DFT results

We ran harmonic transition-state theory on RPBE//rev-vdW-DF2 on the reaction Rh(MeCp)(chd)* → Rh(chd)* + (MeCp)* on Rh(100) (chd: 1,3-cyclohexadiene) (remark: an adsorbed state has a lower form, perhaps behind a barrier; the path may rise further; only an estimate, as no saddle converged; the reactant is unbound in this method, so this means little) and found that its log10 kf(200 °C) in s⁻¹ is 9.9, its log10 kf(300 °C) in s⁻¹ is 10.3 and its log10 kf(400 °C) in s⁻¹ is 10.6.